SrAg2Al3 intermetallic (P6/mmm, no. 191), neutral interstitial Xe atom (Xe_{i}), simulation box of 36 atoms by DFT (r2SCAN) → density of states N(E) averaged over approximately EF ± 0.4 eV 0.281 states/eV per atom
VW3 (Fm-3m) by OFR2 → density of states N(E) averaged over approximately EF ± 0.4 eV 0.458 states/eV per atom
TaPd6Al intermetallic (P4/mmm, no. 123), neutral interstitial O atom (O_{i}), simulation box of 32 atoms by hybrid DFT (HSE06) → density of states N(E) averaged over approximately EF ± 0.4 eV 0.171 states/eV per atom
CaNi4Ga8 (C2/m), neutral Ga vacancy (14-fold site), 26-atom cell by DFT (PBEsol) → density of states N(E) averaged over approximately EF ± 0.4 eV 0.416 states/eV per atom
HfZrTa2Nb2 intermetallic (Cm, no. 8) by DFT (PBEsol) → density of states N(E) averaged over approximately EF ± 0.4 eV 1.306 states/eV per atom, HfTaNb–ZrTaNb mixing energy (P3m1 endmembers as reference) 0.525 meV atom⁻¹
gadolinium bismuth oxide Gd2BiO2 (I4/mmm, no. 139) by DFT (r2SCAN) → density of states N(E) averaged over approximately EF ± 0.4 eV 0.123 states/eV per atom, degree of spin polarisation around EF -3.71 %, maximum spin magnetic moment on a single atom 6.753 Bohr magnetons
W3Mo3Al2 intermetallic (Pmm2, no. 25), Si dopant on an Al site (Si_{Al}) (site 1 of 2), sublattice concentration 1/8 by rev-vdW-DF2 → density of states N(E) averaged over approximately EF ± 0.4 eV 0.434 states/eV per atom
Y8As3PS3 (R-3m, no. 166) by DFT (PBEsol) → density of states N(E) averaged over approximately EF ± 0.4 eV 0.366 states/eV per atom
MnAl (Pm-3m), Bi substituting for Mn, 1 in 16 by DFT (r2SCAN) → density of states N(E) averaged over approximately EF ± 0.4 eV 0.525 states/eV per atom, degree of spin polarisation around EF -44.85 %, maximum spin magnetic moment on a single atom 3.523 Bohr magnetons
niobium vanadium gallium carbide Nb3VGa2C2 (P3m1, no. 156), Ge dopant on a Ga site (Ge_{Ga}) (next to 6 Ga, 3 Nb and 3 V), sublattice concentration 1/8 by hybrid DFT (HSE06) → density of states N(E) averaged over approximately EF ± 0.4 eV 0.343 states/eV per atom
D019 MoIr3 by TPSS → density of states N(E) averaged over approximately EF ± 0.4 eV 0.637 states/eV per atom
TiNb2Ru6Al3 intermetallic (I4/mmm, no. 139), neutral Ru vacancy (V_{Ru}) (next to 4 Al and 4 Nb), simulation box of 24 atoms by HSE03 → density of states N(E) averaged over approximately EF ± 0.4 eV 0.277 states/eV per atom
Cu3SbTe4 (I-42m, no. 121) by rev-vdW-DF2 → density of states N(E) averaged over approximately EF ± 0.4 eV 0.415 states/eV per atom
Sc4PtIn3 (P4/mmm), neutral In-on-Pt antisite, 32-atom cell by r²SCAN+SOC → density of states N(E) averaged over approximately EF ± 0.4 eV 0.761 states/eV per atom
Hf2Ta2SSe7 (P3m1, no. 156), neutral Se vacancy (V_{Se}) (site 4 of 7), simulation box of 36 atoms by r²SCAN+D3(BJ) (remark: doubtful: the cell's symmetry or starting geometry may have kept it from a lower structure) → density of states N(E) averaged over approximately EF ± 0.4 eV 0.484 states/eV per atom
MgPd2Cu intermetallic (I4/mmm, no. 139) by r²SCAN+SOC → density of states N(E) averaged over approximately EF ± 0.4 eV 0.230 states/eV per atom